InPtRhSc(100) surface (I-4m2, no. 119) (t_film = 10.7 Å) was studied in optB88-vdW (remark: doubtful: it includes the strain energy of another functional's geometry), where its specific surface energy equals 1.6 J/m^2.
Within r²SCAN, Ge2Ru3V2(11-20) surface (R3m, no. 160) (t_film = 8.3 Å) is found to have a ⟨d_NN⟩ of 2.444 Å, a slab thickness d between the centres of the outermost atoms of 6.563 Å and a shortest interatomic contact of 2.369 Å.